Computed values

Formula; Space group; Case; Functional; Remark; Result
Pb2 S1 Se1; #123; biaxially strained by -1.5% in the (001) plane; r2SCAN; -; "energy relative to the unstrained structure 6.087 meV per atom; mean in-plane stress (negative in compression) -2.370 GPa"
h-BN; -; +1.5% [11̄00] uniaxial strain; rev-vdW-DF2; -; "energy relative to the unstrained structure 5.039 meV per atom; uniaxial stress (tension positive) 12.25 GPa"
4H-GeC; -; -4.5% [0001] uniaxial strain; MACE-MPA-0 (machine-learned potential); -; "energy relative to the unstrained structure 28.75 meV per atom; uniaxial stress (tension positive) -16.76 GPa"
Nb5Si3; I4/mcm; +3% uniaxial strain along [100], other dimensions held; PET-OMAD-S (machine-learned potential); -; "energy relative to the unstrained structure 13.98 meV per atom; uniaxial stress (tension positive) 9.191 GPa"
Be5Fe; F-43m; +3% uniaxial strain along [001]; LDA; -; "energy relative to the unstrained structure 5.553 meV per atom; uniaxial stress (tension positive) 7.812 GPa"
Ba2 Ir1 O4; #139; biaxially strained by -0.8% in the (100) plane; PET-MAD-S 1.6 (machine-learned potential); -; "energy relative to the unstrained structure 1.043 meV per atom; mean in-plane stress (negative in compression) -1.349 GPa"
Co3 Cu3 Sn2; #47; +1% [010] uniaxial strain; MACE-MPA-0 (machine-learned potential); -; "energy relative to the unstrained structure 0.304 meV per atom; uniaxial stress (tension positive) 0.719 GPa"
YSi2; P6/mmm; +1.12% shear strain between [1-100] and [11-20]; PBEsol; doubtful: the k-mesh, or the interpolation on it, may be too coarse; "energy relative to the unstrained structure -0.295 meV per atom; tangential stress -0.321 GPa"
Ir7Pt; Fmm2; -1.5% uniaxial strain along [001]; GFN1-xTB (tight binding); -; "energy relative to the unstrained structure 2.812 meV per atom; uniaxial stress (tension positive) -4.225 GPa"
gray As; #166; +4.5% strain along the [112̄0] axis, no transverse cell relaxation; HSE06+D3(BJ); -; "energy relative to the unstrained structure 20.99 meV per atom; uniaxial stress (tension positive) 7.050 GPa"
Ag1 Ca4 N2 Sn1; #38; +2.4% strain along the [001] axis, no transverse cell relaxation; PET-OMAD-S (machine-learned potential); -; "energy relative to the unstrained structure 2.678 meV per atom; uniaxial stress (tension positive) 1.647 GPa"
MgSiO₃ post-perovskite; #63; +1.2% [100] uniaxial strain; PBEsol; -; "energy relative to the unstrained structure 1.917 meV per atom; uniaxial stress (tension positive) 6.640 GPa"
In1 Pd2 Pt3; #70; biaxially strained by -2% in the (001) plane; r2SCAN; doubtful; energy relative to the unstrained structure 10.71 meV per atom
BaSi2; P4332; +2.4% biaxial strain in the (001) plane; PET-OMat-S (machine-learned potential); -; "energy relative to the unstrained structure 6.579 meV per atom; mean in-plane stress (negative in compression) 1.662 GPa"
Cs2 I6 Li1 V1; #164; +1% [0001] uniaxial strain; SevenNet-0 (machine-learned potential); -; "energy relative to the unstrained structure 0.192 meV per atom; uniaxial stress (tension positive) 0.188 GPa"
Fe1 Ni1 Pt6; #123; biaxially strained by +1.5% in the (001) plane; MACE-MPA-0 (machine-learned potential); -; "energy relative to the unstrained structure 5.305 meV per atom; mean in-plane stress (negative in compression) 3.663 GPa"
B2 Ge1 Hg1 O6; #148; biaxially strained by -2.25% in the (112̄0) plane; PET-OMAD-S (machine-learned potential); -; "energy relative to the unstrained structure 8.057 meV per atom; mean in-plane stress (negative in compression) -6.002 GPa"
Co12 Mo2 Ta1 W1; #187; biaxially strained by +2% in the (0001) plane; MACE-MPA-0 (machine-learned potential); -; "energy relative to the unstrained structure 13.35 meV per atom; mean in-plane stress (negative in compression) 8.746 GPa"
P14 Sn1 Zn1; #62; -3% [010] uniaxial strain; r2SCAN; doubtful; energy relative to the unstrained structure 11.56 meV per atom
cubic perovskite CsPbCl₃; -; biaxially strained by +1% in the (001) plane; PBEsol; -; "energy relative to the unstrained structure 1.191 meV per atom; mean in-plane stress (negative in compression) 0.611 GPa"
O7 Pb1 Ti3; #11; +3% strain along the [010] axis, no transverse cell relaxation; r2SCAN; -; "energy relative to the unstrained structure 9.545 meV per atom; uniaxial stress (tension positive) 8.422 GPa"
white tin (Sn); -; +2.4% strain along the [001] axis, no transverse cell relaxation; SG4; doubtful; energy relative to the unstrained structure 4.078 meV per atom
B4 Cr1 W3; #44; +1.5% [100] uniaxial strain; MACE-MPA-0 (machine-learned potential); -; "energy relative to the unstrained structure 2.897 meV per atom; uniaxial stress (tension positive) 6.163 GPa"
anosovite-type Ta₃N₅; -; +4.5% shear, axes [001] and [010]; PBEsol; -; "energy relative to the unstrained structure 9.870 meV per atom; tangential stress 5.512 GPa"
87R-SiC; #160; +1.5% [11̄00] uniaxial strain; Tersoff (force field); -; "energy relative to the unstrained structure 3.225 meV per atom; uniaxial stress (tension positive) 6.650 GPa"
Hg3BiI3; Pm; -4.5% uniaxial strain along [010], other dimensions held; r2SCAN; -; "energy relative to the unstrained structure 7.973 meV per atom; uniaxial stress (tension positive) -1.418 GPa"
BeO; P42/mnm; +2% biaxial strain in the (100) plane; Tersoff (force field); -; "energy relative to the unstrained structure 9.162 meV per atom; mean in-plane stress (negative in compression) 8.919 GPa"
Sn2GePb; I-42d; +1.5% uniaxial strain along [001]; SevenNet-0 (machine-learned potential); -; "energy relative to the unstrained structure 0.451 meV per atom; uniaxial stress (tension positive) 0.271 GPa"
Ag2 Al1 Zn5; #55; biaxially strained by +1% in the (010) plane; r2SCAN; doubtful; energy relative to the unstrained structure 0.928 meV per atom
Au2 Cl8 Cs1 K1; #5; +1.5% shear, axes [010] and [001]; PET-MAD-S 1.6+D3(BJ) (machine-learned potential); -; "energy relative to the unstrained structure 0.244 meV per atom; tangential stress 0.175 GPa"
As2 Ca1 Ni2; #129; biaxially strained by -1.5% in the (001) plane; PET-OMAD-S (machine-learned potential); -; "energy relative to the unstrained structure 2.887 meV per atom; mean in-plane stress (negative in compression) -1.940 GPa"
C₄H₉PO₄S; #7; +3% [001] uniaxial strain; MACE-MPA-0+D3(BJ) (machine-learned potential); -; "energy relative to the unstrained structure 0.435 meV per atom; uniaxial stress (tension positive) 0.423 GPa"